| crystal | space group | case | method | remark | result |
|---|---|---|---|---|---|
| MnSi2 | I4/mcm | - | LDA | - | DOS near EF (about ±0.2 eV) 0.615 states/eV per atom |
| CaAgZnAl2 | Imm2 | with the lattice vectors of SrAgZnAl2 | WC | - | DOS near EF (about ±0.2 eV) 0.452 states/eV per atom |
| HfTiSe2Te2 | P-3m1 | uniaxial strain ∥ [11-20]: +1.5% | LDA | - | DOS near EF (about ±0.2 eV) 0.433 states/eV per atom; ΔE vs. the undeformed cell 1.096 meV per atom; axial stress under uniaxial loading (tensile positive) 1.193 GPa |
| Zr6PtAl2 | P-62m | - | vdW-DF3-opt2 | - | DOS near EF (about ±0.2 eV) 1.107 states/eV per atom |
| MoRhCu2 | P4/mmm | on the lattice of TiRhCu2 | GGA-PBEsol | - | DOS near EF (about ±0.2 eV) 1.185 states/eV per atom; mean carrier speed at the Fermi energy 2.991 10⁵ m/s; free-carrier plasma energy averaged over all directions 5.584 eV; Drude plasma frequency for light polarized in the basal plane 6.150 eV; c-axis Drude plasma frequency 4.231 eV; ⟨ρλ⟩ (orientational average) 6.181 10⁻¹⁶ Ω m² |
| V2Ir3Mg | P4/mmm | with the lattice vectors of V2Ir3Al | GGA-PBEsol | - | DOS near EF (about ±0.2 eV) 0.897 states/eV per atom; free-carrier plasma energy averaged over all directions 6.024 eV; Drude plasma frequency for light polarized in the basal plane 6.372 eV; c-axis Drude plasma frequency 5.258 eV; ⟨ρλ⟩ (orientational average) 7.155 10⁻¹⁶ Ω m²; ab-plane ρ × λ 6.153 10⁻¹⁶ Ω m² |
| Hf2Pb | Cmcm | with the lattice vectors of Ti2Pb | r²SCAN | - | DOS near EF (about ±0.2 eV) 0.642 states/eV per atom |
| Si5C4Ge | Cm | - | GGA-PBEsol | - | DOS near EF (about ±0.2 eV) 0.105 states/eV per atom |
| Zr2PdN | P6_3/mmc | - | MS2 | - | DOS near EF (about ±0.2 eV) 0.762 states/eV per atom |
| ScPdCuZn | F-43m | - | HSE03+SOC | - | DOS near EF (about ±0.2 eV) 0.458 states/eV per atom; mean carrier speed at the Fermi energy 7.109 10⁵ m/s |
| ZrIr2Zn | P4/mmm | biaxially strained by +1.5% in the (110) plane | GGA-PBEsol | - | DOS near EF (about ±0.2 eV) 0.235 states/eV per atom; mean carrier speed at the Fermi energy 5.690 10⁵ m/s; ΔE vs. the undeformed cell 8.802 meV per atom; mean biaxial stress (tension positive) 6.146 GPa |
| In3Se2S2 | C2/m | biaxially strained by -1.5% in the (001) plane | HSE | - | DOS near EF (about ±0.2 eV) 0.175 states/eV per atom; ΔE vs. the undeformed cell 3.524 meV per atom; mean biaxial stress (tension positive) -1.581 GPa |
| HfRhPtMg | I-4m2 | - | r²SCAN | - | DOS near EF (about ±0.2 eV) 0.321 states/eV per atom; mean carrier speed at the Fermi energy 6.554 10⁵ m/s; free-carrier plasma energy averaged over all directions 5.030 eV; ⟨ρλ⟩ (orientational average) 14.86 10⁻¹⁶ Ω m²; out-of-plane (c-axis) ρλ product 6.453 10⁻¹⁶ Ω m² |
| Sn4Si3C | P3m1 | biaxially strained by +0.75% in the (0001) plane | GAM | - | DOS near EF (about ±0.2 eV) 0.082 states/eV per atom; ΔE vs. the undeformed cell 1.019 meV per atom; mean biaxial stress (tension positive) 1.039 GPa |
| ZnLaAg2 | R-3m | with the lattice vectors of MgLaAg2 | HSE | - | DOS near EF (about ±0.2 eV) 0.693 states/eV per atom; mean carrier speed at the Fermi energy 5.645 10⁵ m/s |
| Zr2AgAl | Pmm2 | - | LDA | - | DOS near EF (about ±0.2 eV) 0.730 states/eV per atom; mean carrier speed at the Fermi energy 3.096 10⁵ m/s |
| In3AlN3Sb | Cm | - | SCAN | - | DOS near EF (about ±0.2 eV) 0.041 states/eV per atom |
| Mg6In2N | Fm-3m | - | HSEsol | doubtful | DOS near EF (about ±0.2 eV) 0.356 states/eV per atom |
| Nb3S2 | I4/mmm | - | HSE06+D3(BJ) | doubtful: this method may have relaxed the cell to another structure than the given one | DOS near EF (about ±0.2 eV) 0.342 states/eV per atom |
| TaNi2Si2 | I4/mmm | - | HISS | - | DOS near EF (about ±0.2 eV) 0.231 states/eV per atom |
| RuN2 | Pnnm | - | HSE12s | - | DOS near EF (about ±0.2 eV) 0.212 states/eV per atom |
| Ta4Nb4MnFe | Cmmm | +0.8% uniaxial strain along [010] | r2SCAN+SOC | - | DOS near EF (about ±0.2 eV) 0.685 states/eV per atom; axial stress under uniaxial loading (tensile positive) 1.889 GPa |
| In4Sb3Se | Pmm2 | - | HSE | - | DOS near EF (about ±0.2 eV) 0.396 states/eV per atom |
| Ba2IrZnO6 | Fm-3m | at 6 GPa | GGA-PBEsol | not the ground state | DOS near EF (about ±0.2 eV) 0.416 states/eV per atom; DOS spin polarization near EF 31.17 %; maximum local spin moment 1.043 Bohr magnetons |
| WTiSi2 | P2_1/m | - | HSE | - | DOS near EF (about ±0.2 eV) 0.229 states/eV per atom |
| Hf3Cu | P4/mmm | with the lattice vectors of Hf3Pd | LAK | - | DOS near EF (about ±0.2 eV) 0.955 states/eV per atom; mean carrier speed at the Fermi energy 2.118 10⁵ m/s |
| Ba2Zn2SiIn | P-6m2 | - | LDA | - | DOS near EF (about ±0.2 eV) 0.559 states/eV per atom |
| Sc2HfC2 | Immm | - | HSE | - | DOS near EF (about ±0.2 eV) 0.188 states/eV per atom; Hill shear modulus 112.2 GPa; E_VRH 266.9 GPa; Poisson's ratio (Voigt–Reuss–Hill average) 0.189; longitudinal acoustic velocity (polycrystalline average) 6.792 km/s; aggregate shear-wave velocity VS 4.205 km/s |
| Nb2Ru | I4/mmm | - | r²SCAN | - | DOS near EF (about ±0.2 eV) 0.858 states/eV per atom; mean carrier speed at the Fermi energy 4.172 10⁵ m/s; free-carrier plasma energy averaged over all directions 5.604 eV; Drude plasma frequency for light polarized in the basal plane 5.875 eV; c-axis Drude plasma frequency 5.019 eV; ⟨ρλ⟩ (orientational average) 9.220 10⁻¹⁶ Ω m² |
| HfNb2Ru3 | P4/mmm | - | optB88-vdW | - | DOS near EF (about ±0.2 eV) 1.206 states/eV per atom |
| MgYSn2 | P4/mmm | - | SCAN | - | DOS near EF (about ±0.2 eV) 0.436 states/eV per atom; mean carrier speed at the Fermi energy 7.561 10⁵ m/s |
| GaBNP | P3m1 | - | GGA-PBEsol | - | DOS near EF (about ±0.2 eV) 0.206 states/eV per atom |